First-principles data

| Formula | Space group | System | Functional | Remark | Isotropic part of the ²⁹Si hyperfine tensor [MHz] | Anisotropic ²⁹Si hyperfine constant b (A∥ = a + 2b) [MHz] |
|---|---|---|---|---|---|---|
| c-Si | - | carbon–gold defect pair (C_i–Au_Si), charge 0, spin 3/2, about Cs symmetry, nucleus: Si with 3 Si at 2.34 to 2.35 Å and 1 Au at 2.49 Å, 5.06 Å from the atom with the most spin, mean of 2 alike | DD-PBE0 on HSE06 geometries | a state with opposed spins is lower; the ground state is unsure; the isotropic part lacks core polarization | -38.0 | -9.49 |
| alpha-quartz O2Si | P3221 | native oxygen interstitial (O_i), charge -1, spin 1/2, about C1 symmetry, nucleus: Si with 5 O at 1.64 to 1.80 Å, 1.7 Å from the atom with the most spin | PBEsol on HSE06 geometries | the isotropic part lacks core polarization | 35.3 | -1.31 |
| 4H-CSi | P63mc | cobalt atom occupying a silicon lattice site (Co_Si), 4H polytype, charge 0, spin 1/2, on the hexagonal site of Si, about Cs symmetry, nucleus: Si with 4 C at 1.88 to 1.90 Å, 3.06 Å from the atom with the most spin, mean of 4 alike | DD-PBE0 on HSE06 geometries | may be spin-contaminated; the isotropic part lacks core polarization | -6.73 | -0.52 |
| β-Si3N4 | P63/m | vacancy of N next to interstitial H, charge +1, spin 1/2, on the N site with 3 Si at a mean 1.73 Å, about Cs symmetry, nucleus: Si with 1 H at 1.54 Å and 3 N at 1.70 to 1.71 Å, 3.38 Å from the atom with the most spin | r2SCAN on HSE06 geometries | this charge is never the stable one; the isotropic part lacks core polarization | -261 | -23.3 |
| Si2N2O | Cmc21 | Fe on Si's site, charge 0, spin 2, about C1 symmetry, nucleus: Si with 1 O at 1.61 Å and 3 N at 1.72 to 1.73 Å, 3.01 Å from the atom with the most spin | HSE06 | the isotropic part lacks core polarization | -6.90 | -0.74 |